Computed values

Calculations on the etch reaction CrF3(s) + 2 Hacac(g) → CrF(acac)2(g) + 2 HF(g) of bulk CrF3 [R-3c] with HSE06-D3(BJ)//r²SCAN+rVV10 (remark: only r2SCAN+rVV10 has a lab check's verdict) yield an overall energy of reaction per atom etched of 1.87 eV. Calculations on the reaction Zr* + 4 F* + 3 Hdmae(g) → ZrF(dmae)3(g) + 3 HF(g) (dmae = 2-dimethylaminoethoxide) at the added Zr atom (originally bonded to 6 F) on β-ZrF4(100) with one added ZrF4 unit (1.54 nm² cell) with r²SCAN+rVV10 (remark: this method missed its lab check on which materials etch) yield an overall energy of reaction per atom etched of 2.08 eV. With HSE06-D3(BJ)//r²SCAN+rVV10, we obtain for the reaction La* + 3 Cl* + 2 HNMe2(g) → La vacancy + LaCl(NMe2)2(g) + 2 HCl(g) at a top La atom (originally bonded to 8 Cl) on LaCl3(10-10) slab (1.96 nm² cell) (remark: r2SCAN+rVV10 missed its lab check on which materials etch) an overall energy of reaction per atom etched of 7.83 eV. Calculations on the reaction Sn* + 4 F* + HBr(g) → Sn vacancy + SnF3Br(g) + HF(g) at a top Sn atom (originally bonded to 6 F) on SnF4(001) slab (1.65 nm² cell) with ωB97M-V//r²SCAN+rVV10 (remark: r2SCAN+rVV10 missed its lab check on which materials etch) yield an overall energy of reaction per atom etched of 3.66 eV.